{"formula": "La2Sc2In2O", "sg": "I4/mmm, tetragonal", "case": "neutral point defect V(O), 35-atom cell", "xc": "r2SCAN", "density of states N(E) averaged over approximately EF ± 0.4 eV [states/eV per atom]": 0.620}
{"formula": "NbVB", "sg": "I4/mmm, tetragonal", "case": "(100) slab, 4.9 Å film", "xc": "r2SCAN", "density of states N(E) averaged over approximately EF ± 0.2 eV [states/eV per atom]": 0.984}
{"formula": "SrMgZnGe2", "sg": "I-4m2, tetragonal", "case": "neutral point defect V(Mg), 25-atom cell", "xc": "r2SCAN", "density of states N(E) averaged over approximately EF ± 0.4 eV [states/eV per atom]": 0.225}
{"formula": "Hg2Zn2SeTe3", "sg": "P3m1, trigonal", "case": "neutral point defect V(Hg) (next to 1 Se and 3 Te), 32-atom cell", "xc": "r2SCAN", "theoretical largest energy gap near the Fermi level [eV]": 0.341, "theoretical HOMO-LUMO energy gap ΔEHL [eV]": 0.000}